Computed values

| crystal | space group | theory | result |
|---|---|---|---|
| TlOs(SO4)2 | C2/m | r²SCAN | number of electrons in occupied 6s states per Tl atom 2.0; barycentre of the filled part of the Tl 6s band referenced to the valence band edge Ev -4.25 eV; number of electrons in occupied 6p states per Tl atom 0.4; barycentre of the filled part of the Tl 6p band referenced to the valence band edge Ev -5.94 eV; number of electrons in occupied 5d states per Os atom 5.9; barycentre of the filled part of the Os 5d band referenced to the valence band edge Ev -2.10 eV |
| NH₄Br (ammonium bromide) | P4̄3m | r2SCAN+rVV10 | number of electrons in occupied 2p states per N atom 4.2; barycentre of the filled part of the N 2p band referenced to the valence band edge Ev -7.80 eV; number of electrons in occupied 1s states per H atom 0.5; barycentre of the filled part of the H 1s band referenced to the valence band edge Ev -7.80 eV; number of electrons in occupied 4p states per Br atom 5.7; barycentre of the filled part of the Br 4p band referenced to the valence band edge Ev -0.78 eV |
| Y₂Rh₂Zn | C2/c | r²SCAN | number of electrons in occupied 4d states per Y atom 2.0; centroid of the occupied Y 4d PDOS (EF = 0) -2.36 eV; number of electrons in occupied 4d states per Rh atom 8.5; centroid of the occupied Rh 4d PDOS (EF = 0) -2.40 eV; number of electrons in occupied 3d states per Zn atom 9.9; centroid of the occupied Zn 3d PDOS (EF = 0) -7.16 eV |
| Cs₂TlAcBr₆ | P2₁/c | r2SCAN+rVV10 | number of electrons in occupied 5f states per Ac atom 0.4; barycentre of the filled part of the Ac 5f band referenced to the valence band edge Ev -1.20 eV; number of electrons in occupied 4p states per Br atom 5.5; barycentre of the filled part of the Br 4p band referenced to the valence band edge Ev -1.39 eV |